DFT results

Q: What does LAK on r2SCAN geometries give for α-Ga2O3 (R-3c) doped with Ce on 1.56% of the Ga sites (6.5×10²⁰ cm⁻³) (periodic neutral impurities, r2SCAN lattice of the undoped host, spin-orbit coupling neglected) (remark: not checked against measurements; dopant states pin the Fermi level, so the carrier count is an estimate)?
A: The mean energy of the lowest minority-spin Ce f level in the conduction band (above the valence band edge) is 6.45 eV, the bottom of the lowest minority-spin Ce f level in the conduction band (above the valence band edge) is 6.26 eV, the top of the lowest minority-spin Ce f level in the conduction band (above the valence band edge) is 6.60 eV, the filling of the lowest minority-spin Ce f level in the conduction band is 0.0 % and the share on Ce of the lowest minority-spin Ce f level in the conduction band is 82 %.